DFT results

Formula & Symmetry & Functional & Remark & Result \\
\hline
ordered Ga₀.₄In₀.₂Al₀.₄N & R3m & PBEsol & - & density 6.561 g/cm³; mean distance to the nearest neighbour 2.099 Å; lattice constant a 2.995 Å; lattice constant c 36.98 Å; mean distance from the Ga site to its 6 nearest neighbours 2.112 Å \\
GeBi2S2Te2 & Imm2 & PBE & - & density 5.655 g/cm³; mean distance to the nearest neighbour 2.709 Å; lattice constant a 5.674 Å; lattice constant b 6.056 Å; lattice constant c 13.84 Å; mean distance from the Bi site to its first shell of neighbours 2.994 Å \\
NdY2O4Cl & P4/mmm & PBE & - & density 4.916 g/cm³; mean distance to the nearest neighbour 2.380 Å; lattice constant a 3.955 Å; lattice constant c 9.104 Å; mean distance from the Nd site to its 8 nearest neighbours 2.458 Å \\
La2NiSiO6 & P4/mmm & PBEsol & not the ground state & density 7.111 g/cm³; mean distance to the nearest neighbour 1.968 Å; lattice constant a 3.734 Å; lattice constant c 7.714 Å; mean distance from the O site to its 2 nearest neighbours 1.888 Å \\